DFT results

Ga3AlP4 in P-43m, Ta on Ga's site, an ordered alloy by DD-RSH-CAM -> dNN(Ta–P) at q = -1 2.43 Å, Ta off-site displacement, q = -1 0.08 Å
InAl3P4 in P-43m, Ta on In's site, an ordered alloy by DD-RSH-CAM -> dNN(Ta–P) at q = -1 2.45 Å, Ta off-site displacement, q = -1 0.04 Å